Formula; Symmetry; Case; Theory; Result
Cu2GaAlO4; P-3m1; +1.6% biaxial strain in the (0001) plane, other dimensions held; DFT (LDA); "energy relative to the unstrained cell 5.761 meV/atom; mean in-plane stress, positive in tension 5.483 GPa"
Ge2Si3C2; R3m; at 4.5 GPa; DFT-PBEsol; volume 14.1 Å³/atom
KAgPtF6; #149; -; DFT-r2SCAN; median energy of the optical transitions 7.508 eV
Na4WO5; #79; -; SevenNet-l3i5 (machine-learned potential); bulk modulus 41 GPa
PoAsBr; #156; -; CAM-B3LYP; calculated band gap 2.49 eV
Li2MgI4; #65; -; TM; volume 29.3 Å³/atom
BaPb2Te3; #164; -; GLLB-SC; hole mass (harmonic mean over directions) 0.359 m_e
C14H4Te12; #2; -; r²SCAN+D3(BJ); longest distance from H to its first shell of neighbours 1.087 Å